Calculated properties

dissociation of adsorbed CH3Cl into CH3* and Cl* on Al-terminated Al3Ti(110); optB88-vdW//rev-vdW-DF2 (remark: the same calculation in rev-vdW-DF2 missed its lab check); reaction barrier measured from the adsorbed reactant 0.68 eV; transition-state energy referenced to the vapour-phase reactant 0.33 eV